| Formula | System | Functional | E_surf [J m-2] |
|---|---|---|---|
| (111)-oriented antifluorite Ir2P surface | 12.9 Å thick | DFT-PBE | 1.85 |